Calculated properties

We ran r2SCAN ΔSCF on r2SCAN+rVV10 geometries on a surface Mo atom (bonded to 10 Mo, and to I of the adsorbate; 0.1 Å above the adsorbate-free surface's top heavy atom; one of 3 alike) beside intact adsorbed EtI on Mo(110) (clean surface) (surface concentration Γ = 0.89 nm⁻²) (remark: its lab check passed, but had no case like this; at best metastable, as a reacted form is lower) and found that its molybdenum 3d5/2 electron binding energy below the Fermi level after calibration against a single experimental peak is 227.72 eV, its binding energy offset of the molybdenum 3d5/2 photoemission peak from the substrate's own peak is -0.17 eV, its initial-state contribution to the substrate-referenced molybdenum 3d5/2 binding-energy shift is -0.05 eV and its final-state (screening) contribution to the Mo 3d5/2 binding energy shift from the substrate line is -0.12 eV.